Computed values

With r2SCAN+rVV10, we obtain for Pd2Au2MoTe5 (space group P-3, #147) a mass density of 9.41 g/cm^3, an energy above the lowest-energy combination of other phases of 75 meV/atom, a cohesive energy of the solid of 3.70 eV per atom and a DOS at EF of 0.38 per eV per atom.